glassy Co₈₉Ta₁₁
functional: DFT (r2SCAN)
remark: a learned potential made the glass; some cells are partly ordered
harmonic phonon specific heat at 100 K: 0.198 J g⁻¹ K⁻¹
harmonic phonon specific heat at 150 K: 0.261 J g⁻¹ K⁻¹
harmonic phonon specific heat at 200 K: 0.292 J g⁻¹ K⁻¹
harmonic phonon specific heat at 250 K: 0.309 J g⁻¹ K⁻¹
harmonic phonon specific heat at 300 K: 0.320 J g⁻¹ K⁻¹
harmonic phonon specific heat at 400 K: 0.330 J g⁻¹ K⁻¹

glassy B₁₁Co₅₆P₂₁Zr₁₂
functional: DFT (r2SCAN)
remark: a learned potential made the glass
harmonic phonon specific heat at 100 K: 0.217 J g⁻¹ K⁻¹
harmonic phonon specific heat at 150 K: 0.305 J g⁻¹ K⁻¹
harmonic phonon specific heat at 200 K: 0.360 J g⁻¹ K⁻¹
harmonic phonon specific heat at 250 K: 0.394 J g⁻¹ K⁻¹
harmonic phonon specific heat at 300 K: 0.416 J g⁻¹ K⁻¹
harmonic phonon specific heat at 400 K: 0.442 J g⁻¹ K⁻¹

La₀.₄₄Ta₀.₂₅Si₀.₂₁Hf₀.₁O₁.₉₀₅ glass
functional: r2SCAN+rVV10
remark: a learned potential made the glass
harmonic phonon specific heat at 100 K: 0.157 J g⁻¹ K⁻¹
harmonic phonon specific heat at 150 K: 0.222 J g⁻¹ K⁻¹
harmonic phonon specific heat at 200 K: 0.272 J g⁻¹ K⁻¹
harmonic phonon specific heat at 250 K: 0.309 J g⁻¹ K⁻¹
harmonic phonon specific heat at 300 K: 0.337 J g⁻¹ K⁻¹
harmonic phonon specific heat at 400 K: 0.375 J g⁻¹ K⁻¹

Al₀.₃₉La₀.₃₇Mg₀.₂₄O₁.₃₈ glass
functional: r2SCAN+rVV10
remark: a learned potential made the glass
harmonic phonon specific heat at 100 K: 0.199 J g⁻¹ K⁻¹
harmonic phonon specific heat at 150 K: 0.303 J g⁻¹ K⁻¹
harmonic phonon specific heat at 200 K: 0.383 J g⁻¹ K⁻¹
harmonic phonon specific heat at 250 K: 0.444 J g⁻¹ K⁻¹
harmonic phonon specific heat at 300 K: 0.489 J g⁻¹ K⁻¹
harmonic phonon specific heat at 400 K: 0.548 J g⁻¹ K⁻¹

amorphous Ge20Te50Se25S5
functional: r2SCAN+rVV10
remark: a learned potential made the glass
harmonic phonon specific heat at 100 K: 0.187 J g⁻¹ K⁻¹
harmonic phonon specific heat at 150 K: 0.214 J g⁻¹ K⁻¹
harmonic phonon specific heat at 200 K: 0.228 J g⁻¹ K⁻¹
harmonic phonon specific heat at 250 K: 0.235 J g⁻¹ K⁻¹
harmonic phonon specific heat at 300 K: 0.240 J g⁻¹ K⁻¹
harmonic phonon specific heat at 400 K: 0.244 J g⁻¹ K⁻¹

amorphous Hf59Al34Ti7 oxide
functional: r2SCAN+rVV10
remark: a learned potential made the glass
harmonic phonon specific heat at 500 K: 0.419 J g⁻¹ K⁻¹
harmonic phonon specific heat at 600 K: 0.436 J g⁻¹ K⁻¹

Si₀.₇₅Na₀.₂₅O₁.₆₂₅ glass
functional: r2SCAN+rVV10
remark: a learned potential made the glass
harmonic phonon specific heat at 100 K: 0.315 J g⁻¹ K⁻¹
harmonic phonon specific heat at 150 K: 0.470 J g⁻¹ K⁻¹
harmonic phonon specific heat at 200 K: 0.595 J g⁻¹ K⁻¹
harmonic phonon specific heat at 250 K: 0.697 J g⁻¹ K⁻¹
harmonic phonon specific heat at 300 K: 0.782 J g⁻¹ K⁻¹
harmonic phonon specific heat at 400 K: 0.910 J g⁻¹ K⁻¹

Zn₀.₇₃Sn₀.₂₂In₀.₀₅O₁.₂₅ glass
functional: r2SCAN+rVV10
remark: a learned potential made the glass
harmonic phonon specific heat at 100 K: 0.208 J g⁻¹ K⁻¹
harmonic phonon specific heat at 150 K: 0.297 J g⁻¹ K⁻¹
harmonic phonon specific heat at 200 K: 0.364 J g⁻¹ K⁻¹
harmonic phonon specific heat at 250 K: 0.412 J g⁻¹ K⁻¹
harmonic phonon specific heat at 300 K: 0.447 J g⁻¹ K⁻¹
harmonic phonon specific heat at 400 K: 0.489 J g⁻¹ K⁻¹

N₁₅Ni₈₅ glass
functional: DFT (r2SCAN)
remark: a learned potential made the glass; some cells are partly ordered
harmonic phonon specific heat at 100 K: 0.242 J g⁻¹ K⁻¹
harmonic phonon specific heat at 150 K: 0.324 J g⁻¹ K⁻¹
harmonic phonon specific heat at 200 K: 0.371 J g⁻¹ K⁻¹
harmonic phonon specific heat at 250 K: 0.401 J g⁻¹ K⁻¹
harmonic phonon specific heat at 300 K: 0.421 J g⁻¹ K⁻¹
harmonic phonon specific heat at 400 K: 0.444 J g⁻¹ K⁻¹

amorphous Y37Si33Al30 oxynitride with 15% N
functional: r2SCAN+rVV10
remark: a learned potential made the glass
harmonic phonon specific heat at 500 K: 0.716 J g⁻¹ K⁻¹
harmonic phonon specific heat at 600 K: 0.751 J g⁻¹ K⁻¹

amorphous La46Hf31Al23 oxide
functional: r2SCAN+rVV10
remark: a learned potential made the glass
harmonic phonon specific heat at 100 K: 0.154 J g⁻¹ K⁻¹
harmonic phonon specific heat at 150 K: 0.222 J g⁻¹ K⁻¹
harmonic phonon specific heat at 200 K: 0.273 J g⁻¹ K⁻¹
harmonic phonon specific heat at 250 K: 0.311 J g⁻¹ K⁻¹
harmonic phonon specific heat at 300 K: 0.338 J g⁻¹ K⁻¹
harmonic phonon specific heat at 400 K: 0.373 J g⁻¹ K⁻¹

Ge₂₂Sb₂₂Se₅₆ glass
functional: r2SCAN+rVV10
remark: a learned potential made the glass
harmonic phonon specific heat at 100 K: 0.208 J g⁻¹ K⁻¹
harmonic phonon specific heat at 150 K: 0.244 J g⁻¹ K⁻¹
harmonic phonon specific heat at 200 K: 0.261 J g⁻¹ K⁻¹
harmonic phonon specific heat at 250 K: 0.269 J g⁻¹ K⁻¹
harmonic phonon specific heat at 300 K: 0.274 J g⁻¹ K⁻¹
harmonic phonon specific heat at 400 K: 0.280 J g⁻¹ K⁻¹